| crystal | symmetry | functional | DOS near EF (about ±0.2 eV) [states/eV per atom] | Drude ħω_p (rms average over x, y and z) [eV] | intraband plasma frequency ωp (E ∥ ab) [eV] | intraband plasma frequency ωp (E ∥ c) [eV] | mean ρ0 × λ over crystal directions [10⁻¹⁶ Ω m²] | ab-plane ρ × λ [10⁻¹⁶ Ω m²] |
|---|---|---|---|---|---|---|---|---|
| La2ScAg3 | No. 123 | r2SCAN | 0.916 | 4.512 | 4.896 | 3.623 | 11.81 | 10.31 |